First-principles data

rev-vdW-DF2 run on dissociation of adsorbed MoF5 into adsorbed MoF4 and F on the Cl-covered, Si-terminated Mo3Si(110) surface (7.4 Cl nm⁻²), surface cell area 1.35 nm² (remark: the saddle has no imaginary mode on a rigid slab; the layer rearranges into a higher form than its reference, and a lower one may exist) finished: Mo-F separation at the saddle point for the dissociating bond = 3.08 Å, net charge on the adsorbate at the saddle point (Bader partitioning) = -2.35 e, ZPE correction to E_a,fwd = -0.03 eV